PET-OMat-S (machine-learned potential) gives Al2 Ir1 Mg4 Pt1 (space group P-6m2) an elastic constant C44 of 49.26 GPa, a Poisson's ratio (Hill average) of 0.279, a longitudinal speed of sound in a polycrystal of 4.967 km/s, a transverse speed of sound in a polycrystal of 2.751 km/s and an elastic Debye temperature of 349.0 K. r2SCAN meta-GGA predicts that Au substituting for In in chalcopyrite AgInS2 (space group I-42d) (1 in 8) has a substitution energy of 3.20 eV.